NiCo2Si6 (P-3m1) / PBEsol / a 3.773 Å / c lattice constant 9.192 Å / mass density 5.056 g/cc / ⟨d_NN⟩ 2.283 Å / minimum first-shell distance around Si 2.263 Å / maximum distance from Si to its first-shell neighbors 2.685 Å
ordered InSe0.75S0.25 (P3m1) / PBE+D3(BJ) / a 3.990 Å / c lattice constant 16.58 Å / mass density 5.290 g/cc / ⟨d_NN⟩ 2.627 Å
gamma-FeTiH2 (Cmmm) / PBE / a 6.132 Å / lattice parameter b 7.025 Å / c lattice constant 2.776 Å / mass density 5.873 g/cc / ⟨d_NN⟩ 1.845 Å / minimum first-shell distance around H 1.778 Å [expt.: FeTiH2 (phase not stated): density 5.47 g/cm³]
Hf2ZrTi2S10, sheet, +1% uniaxial strain in its plane, at right angles to a shortest lattice vector / PBEsol / a 6.080 Å / lattice parameter b 17.75 Å / ⟨d_NN⟩ 2.453 Å / thickness between the outermost atoms 2.878 Å / minimum first-shell distance around S 2.431 Å / maximum distance from S to its first-shell neighbors 2.546 Å
AlGa5P6 (Cm), -1% biaxial strain in the (100) plane / PBE / a 6.760 Å / lattice parameter b 11.56 Å / c lattice constant 6.675 Å / mass density 3.785 g/cc / ⟨d_NN⟩ 2.367 Å / minimum first-shell distance around P 2.364 Å
YScAlN3 (P3m1) / PBEsol / a 3.180 Å / c lattice constant 7.701 Å / mass density 4.996 g/cc / ⟨d_NN⟩ 2.209 Å / minimum first-shell distance around Al 2.141 Å / maximum distance from Al to its first-shell neighbors 2.156 Å
Al2Hf5C3 (R-3m) / PBE / a 3.284 Å / c lattice constant 51.10 Å / mass density 10.26 g/cc / ⟨d_NN⟩ 2.411 Å / minimum first-shell distance around Hf 2.230 Å / maximum distance from Hf to its first-shell neighbors 2.349 Å
VInP2Br2 (P-6m2), (0001) biaxial strain, ε = -0.5% / PBE+D3(BJ) / a 3.648 Å / c lattice constant 11.77 Å / mass density 4.744 g/cc / ⟨d_NN⟩ 2.600 Å / minimum first-shell distance around In 2.912 Å / maximum distance from In to its first-shell neighbors 2.912 Å